First-principles data

| formula | space group | theory | remark | result |
|---|---|---|---|---|
| hcp Ru | - | PBE | - | frequency of the lowest Γ-point optical mode (negative values denote imaginary frequencies) 187.2 cm⁻¹ |
| Cs2BrI | P4/mmm | PBE | doubtful | directionally averaged hole effective mass (harmonic mean) 1.365 m₀ |
| AlInMn4C2 | P-6m2 | PBEsol | - | formation energy from the elements -0.12 eV per atom |
| CuRh4Ta2Ti3 | P4mm | PBEsol | - | density of electronic states g(E) within roughly 0.2 eV on either side of the Fermi level 1.033 states/eV per atom |